Within r²SCAN, Au2 La1 Sn3 (C2/m) is found to have an Au–Sn nearest-neighbor distance of 2.74 Å and a La–Sn nearest-neighbor distance of 3.32 Å.

Within r²SCAN, cotunnite-type SrH₂ is found to have a ratio of bulk to shear moduli (K/G) of 1.48, a longitudinal elastic wave velocity (v_l) of 4.73 km s⁻¹, a transverse wave speed c_T of 2.82 km s⁻¹, a Debye sound velocity v_D of 3.12 km s⁻¹, a Debye temperature of 378 K and a glass limit of κ_lat of 0.96 W/(m·K).

SrPdIn2Sn (I4mm) was studied in r²SCAN, where its ε_1 at 633 nm equals -0.19 and its ε_2 at 633 nm equals 30.

Cu4Au3Zn2 (P-1) was studied in r²SCAN, where its Cu 3d orbital occupancy per atom equals 9.8, its occupied Cu 3d band centre relative to E_F equals -2.77 eV, its Au 5d orbital occupancy per atom equals 9.8, its occupied Au 5d band centre relative to E_F equals -5.13 eV, its Zn 3d orbital occupancy per atom equals 10 and its occupied Zn 3d band centre relative to E_F equals -7.78 eV.

La3PdGe2 (Pnma) was studied in r²SCAN, where its Ge 4s orbital occupancy per atom equals 1.4, its occupied Ge 4s band centre relative to E_F equals -8.11 eV, its Ge 4p orbital occupancy per atom equals 3.0 and its occupied Ge 4p band centre relative to E_F equals -1.74 eV.

Within r²SCAN, Ta2MoPt (P4/mmm) is found to have an electronic density of states at the Fermi level N(E_F) of 0.77 per eV per atom.

Within r²SCAN+rVV10, Ge1 Hg2 S1 (R3m) is found to have a Ge–S nearest-neighbor distance of 2.40 Å and a d_NN(Hg–Hg) of 3.38 Å.

Within r²SCAN, Ca2YMgS4 (P2/m) is found to have an interband ε_2 at 3 eV of 0.31 and an interband ε_2 at 5 eV of 5.1.

Ga8 In3 Sn3 (Immm) was studied in r²SCAN, where its interband ε_2 at 0.5 eV equals 184, its interband ε_2 at 0.75 eV equals 110, its interband ε_2 at 1 eV equals 86, its interband ε_2 at 1.25 eV equals 76, its interband ε_2 at 1.5 eV equals 57 and its interband ε_2 at 2 eV equals 30.

Cl6 K1 Mn1 Ti1 (C2/c) was studied in r²SCAN+U+rVV10, where its hole effective mass at 3° from the a axis equals 2.7 m0 and its m* of holes at 3° from the normal to (001) equals 20 m0.

As1 Cu1 Li2 O4 (Pmn2₁) was studied in r²SCAN, where its a-axis electron effective mass equals 0.39 m0, its conduction-band effective mass along c equals 0.62 m0 and its m_e* along b equals 0.65 m0.

Br4 Ca1 Cs1 K1 (I4mm) was studied in r²SCAN+rVV10, where its V_zz(Cs) equals -3.74 ×10²¹ V/m², its Cs quadrupolar asymmetry parameter η_Q equals 0.00, its modulus of the cesium nuclear quadrupole coupling e²Qq/h equals 0.310 MHz, its highest-frequency Cs NQR line equals 0.066 MHz, its V_zz(K) equals -0.67 ×10²¹ V/m² and its K quadrupolar asymmetry parameter η_Q equals 0.00.

Fe6 Ga1 Si1 (P4/mmm) was studied in r²SCAN, where its Ga magnetic moment equals -0.16 μB and its Si magnetic moment equals -0.18 μB.

Ag1 Pu1 Rb1 S3 (Cmcm) was studied in r²SCAN+rVV10, where its Rb 4p orbital occupancy per atom equals 6.0, its band center ε_4p − E_VBM of occupied Rb states equals -10.62 eV, its Ag 4d orbital occupancy per atom equals 9.7, its band center ε_4d − E_VBM of occupied Ag states equals -4.02 eV, its Pu 6d orbital occupancy per atom equals 2.5 and its Pu 5f orbital occupancy per atom equals 5.1.

Within r²SCAN, Ru1 Sc2 (I4/mmm) is found to have a Sc–Ru nearest-neighbor distance of 2.74 Å.

Within r²SCAN+rVV10, Au1 Ca8 Sb5 (I4̄) is found to have an energy spacing of the two uppermost valence bands of 0.00 eV.

C₁₂H₂₃BrO₃ (P1̄) was studied in r²SCAN+rVV10, where its H–O nearest-neighbor distance equals 0.98 Å, its C–H nearest-neighbor distance equals 1.09 Å, its C–O nearest-neighbor distance equals 1.42 Å and its C–Br nearest-neighbor distance equals 1.99 Å.

Ga4 Ir2 La1 Ru1 (R3̄m) was studied in r²SCAN, where its spectral position of the reflectivity minimum equals 560 nm and its dip reflectance equals 44 %.

Lu1 Mo6 Se8 (R3̄) was studied in r²SCAN, where its Lu 5d partial density of states at the Fermi level per eV per Lu atom equals 0.18, its Lu 4f partial density of states at the Fermi level per eV per Lu atom equals 0.001, its Mo 4d partial density of states at the Fermi level per eV per Mo atom equals 0.80 and its Se 4p partial density of states at the Fermi level per eV per Se atom equals 0.25.

Within r²SCAN, Pd3 Sb4 Zr3 (I4̄3d) is found to have an energy spacing of the two uppermost valence bands of 0.00 eV.

Within HSE06, ZnNi2WO6 (R3) is found to have a theoretical lowest direct bandgap of 3.81 eV and a theoretical electronic band gap E_g with SOC included of 3.65 eV.

Within r²SCAN, C1 O1 Y2 (R3̄m) is found to have a Bader volume averaged over Y sites of 13.7 Å³, a Bader volume averaged over C sites of 18.8 Å³ and a Bader volume averaged over O sites of 15.2 Å³.

H1 O8 Rb3 Te2 (C2/m) was studied in r²SCAN shifted to the HSE06 gap, where its n(0) equals 1.66, its optical dielectric constant equals 2.75, its real part of the complex refractive index at 589 nm equals 1.68, its long-wavelength refractive-index anisotropy equals 0.076, its 589 nm birefringence equals 0.081 and its Abbe's number equals 36.

Ca1 Cu4 Mg8 (I4/mmm) was studied in r²SCAN, where its K_0 equals 55 GPa.